monoclinic ZrO2 (P21/c), Al on Zr's site next to N on O's site, charge +3, at a 3-fold site of O, C1 symmetry by RPBE at r2SCAN's lattice → smallest bond length r(N–O) at the defect centre (72-site cell, one-point Brillouin-zone sampling) 1.311 Å, Al–O separation averaged over 3 neighbours of the defect's aluminum atom (72-site supercell, single-k-point sampling) 1.851 Å